Simulation summary

GGA-PBE run on orthorhombic LaYCuO4 (Aem2), under biaxial strain of +2.4% in the (010) plane finished: maximum first-shell La–neighbour separation r_max = 2.982 angstrom, out-of-plane strain normal to (010) = -2.069 %
GGA-PBEsol run on orthorhombic LaNiGa2 (Cmmm) finished: maximum first-shell La–neighbour separation r_max = 3.350 angstrom
GGA-PBEsol run on monoclinic NaLaAg2Zn2 (Cm), uniaxial strain ∥ [010]: -0.8% finished: maximum first-shell La–neighbour separation r_max = 3.772 angstrom, average strain perpendicular to the loading direction = 0.281 %
GGA-PBEsol run on orthorhombic LaAlO3 (Imma), under biaxial strain of -2% in the (001) plane finished: maximum first-shell La–neighbour separation r_max = 2.967 angstrom, out-of-plane strain normal to (001) = 1.183 %
DFT-LDA run on alpha-La2S3, under biaxial strain of +1% in the (001) plane finished: maximum first-shell La–neighbour separation r_max = 3.112 angstrom, out-of-plane strain normal to (001) = -0.859 %
GGA-PBE run on monoclinic La2AlLuO6 (Pm), under biaxial strain of +0.8% in the (001) plane finished: maximum first-shell La–neighbour separation r_max = 2.555 angstrom, out-of-plane strain normal to (001) = -1.722 %
GGA-PBEsol run on LaLuAl2O6 (Imm2), -1% biaxial strain in the (100) plane finished: maximum first-shell La–neighbour separation r_max = 2.478 angstrom, out-of-plane strain normal to (100) = 0.593 %
GGA-PBEsol run on monoclinic LaCN2Cl (P2_1/m), under biaxial strain of +3% in the (001) plane finished: maximum first-shell La–neighbour separation r_max = 2.679 angstrom, out-of-plane strain normal to (001) = -2.314 %
GGA-PBEsol run on orthorhombic LaSb2 (Cmcm), under biaxial strain of -0.5% in the (001) plane finished: maximum first-shell La–neighbour separation r_max = 3.632 angstrom, out-of-plane strain normal to (001) = 0.475 %
GGA-PBEsol run on FeB-type LaSi finished: maximum first-shell La–neighbour separation r_max = 3.260 angstrom
GGA-PBE run on monoclinic LaAlTa2S8 (Cm), under biaxial strain of -1% in the (001) plane finished: maximum first-shell La–neighbour separation r_max = 3.054 angstrom, out-of-plane strain normal to (001) = 0.910 %
r2SCAN meta-GGA run on monoclinic Ba2LaNbO6 (C2/m), under biaxial strain of +0.75% in the (010) plane finished: maximum first-shell La–neighbour separation r_max = 2.411 angstrom, out-of-plane strain normal to (010) = -0.651 %
r2SCAN meta-GGA run on orthorhombic LaZn2 (Imma) finished: maximum first-shell La–neighbour separation r_max = 3.869 angstrom
GGA-PBEsol run on CaLa2TiO6 (P21/c), +0.75% uniaxial strain along [010] finished: maximum first-shell La–neighbour separation r_max = 2.949 angstrom, average strain perpendicular to the loading direction = -0.251 %